In<sub>3</sub>Al<sub>3</sub>S<sub>2</sub>Te<sub>4</sub> [Cm] by rev-vdW-DF2 => volume 31 Å³ per atom
Fe2Ge, (110) film, about 11 Å thick by HSE06 => calculated band gap 0.0 eV
Fe<sub>4</sub>Co<sub>3</sub>Ni<sub>9</sub> [P-4m2] by HSE06 => density of states within about 0.4 eV of the Fermi level 0.210 states/eV per atom, spin polarisation near the Fermi level -11.11 %, largest spin moment on one atom 3.518 μB
Ge<sub>4</sub>SSe<sub>2</sub>Te [Pm], two-dimensional (2D) nanosheet, 1 layer by r2SCAN+rVV10 => cleavage energy 0.5 J/m²